| Compound | Space group | Case | Theory | Remark | Result |
|---|---|---|---|---|---|
| CrNbSe2S2 | - | sheet | PBEsol | - | theoretical VBM–CBM gap 0.0 eV |
| Pt2Ga3 (0001) surface | P-3m1 | slab thickness = 20.9 Å | PBEsol | - | density of states within about 0.2 eV of the Fermi energy 0.210 states/eV per atom |
| Ca4SiBr4 | P-43m | - | PET-OMAD-S (machine-learned potential) | - | enthalpy of formation -1.4 eV/atom |
| orthorhombic ZrRuP (010) surface | - | slab thickness = 5.8 Å | r2SCAN | - | vacuum work function 4.0 eV |
| Cr2Te3 (11-20) surface | R-3 | slab thickness = 6.8 Å | PBEsol | - | magnetic moment per atom 1.2 μ_B/atom |
| 1T-HfSe2 | P-3m1 | atomically thin sheet, 1 layer thick | HSE06@PBE | - | E_vac − E_VBM 5.9 eV |
| SrCu2Sb2 | P4/nmm | Va_Cu^0 center (4-fold site), 30 atoms per supercell | r2SCAN | - | density of states within about 0.4 eV of the Fermi energy 0.304 states/eV per atom |
| ordered Si0.5Ge0.5 | P6_3mc | Sb_Ge center (site 1 of 2), sublattice concentration 1/16 | LDA | doubtful: it includes the strain energy of another functional's geometry | energy of substitution 0.9 eV |
| ordered Ge0.25Si0.75 (100) surface | Fmm2 | hydrogen-terminated film, 7.8 Å thick | PBEsol | - | EA 3.6 eV |
| Cd6Te5Se | Cm | - | PET-OMat-S (machine-learned potential) | - | B0 36 GPa |
| SrI2 | Pnma | neutral I vacancy (3-fold site), 24-atom cell | PBE | - | total spin moment per cell 1 μ_B; maximum site-projected spin moment 0.032 μ_B |
| AuCuO4F2 | C2 | - | r2SCAN+D3(BJ) | - | directional harmonic mean hole mass ⟨1/mh*⟩⁻¹ 2.284 m₀ |
| MnFe2 | Fmmm | (001) surface, 6.0 Å film | PBE | - | vacuum work function 4.8 eV |
| Sr2AgO4 (001) surface | I4/mmm | slab thickness = 18.7 Å | WC | doubtful: it includes the strain energy of another functional's geometry | specific surface energy 0.8 J m-2 |
| Hf2ZrC3 (001) surface | Immm | slab thickness = 4.9 Å | LDA | - | vacuum work function 4.0 eV |
| BeTiB | P-6m2 | (11-20) surface, 4.9 Å film | PBE | - | density of states within about 0.2 eV of the Fermi energy 0.682 states/eV per atom |